First-principles data

Task: estimate the r²SCAN+rVV10 result for the reaction Ru(tmm)(CO)3 → Ru(tmm)(CO)2* + CO* (Ru(tmm)(CO)3 = tricarbonyl(trimethylenemethane)ruthenium) at a full inhibitor layer of 1,2-ethanedithiol (bound by ethanedithiol → C2H5S2* + ½ H2; 3.4 per nm²) on bare TiN(100) (1.78 nm² cell) (remark: not checked against measurements; an unconfirmed saddle; its electronic state is in doubt; the reference layer relaxed to a lower form).
Answer: ΔE‡ (from the adsorbed state) 1.77 eV

Task: estimate the transition-state theory on r²SCAN+rVV10 result for the reaction [C4H9S]* + HfCl4 → Cl* + [C4H9S]HfCl3 at a full inhibitor layer of butanethiol (bound by BuSH + NH2* → C4H9S* + NH3; 3.8 per nm²) on aminated m-HfO<sub>2</sub>(001) (3.8 μ-NH<sub>2</sub> and 3.8 μ-OH per nm²) (10 Pa gas pressure, 1.06 nm² cell) (remark: not checked against measurements; from a constrained structure, not a true saddle; in the adsorbed product the ligand only bridges to the surface; the constraint may raise the top; the slab has a lower form; with estimated vibrations).
Answer: lg(r<sub>net</sub> / s⁻¹) per site, competing pathways excluded, T = 150 °C -9.7, lg(r<sub>net</sub> / s⁻¹) per site, competing pathways excluded, T = 250 °C -8.0 and lg(r<sub>net</sub> / s⁻¹) per site, competing pathways excluded, T = 350 °C -6.9